Simulation summary

Crystal	Space group	Functional	Remark	Formation energy from the elements [eV per atom]
Nb2VS2Se4	P3m1	r²SCAN+D3(BJ)	-	-0.97
Mn2FeGe	P4/mmm	RPA@PBEsol	doubtful: it includes the strain energy of another functional's geometry	-0.11
Bi2RuFeO6	P4/mmm	DFT-LDA	doubtful: it includes the strain energy of another functional's geometry	-1.28
La2PdAs2	P6_3/mmc	DFT (PBEsol)	-	-1.37